Computed values

Compound & Space group & System & Functional & DOS within ~0.4 eV of EF [states/eV per atom] \\
\hline
NiRh5Ta2 & #55 & Pt-on-Ni substitution (Pt_{Ni}), 1 in 4 & SG4 & 0.631 \\
Mg2Rh5AlB2 & P4/mbm & Ga substituting for B, 1 in 8 & hybrid DFT (HSE06) & 0.226 \\
SnIr2La5 & #69 & Pb-on-Sn substitution (Pb_{Sn}), 1 in 4 & vdW-DF-cx & 0.966 \\
Ga8PdMg2 & #123 & - & DFT (r2SCAN) & 0.333 \\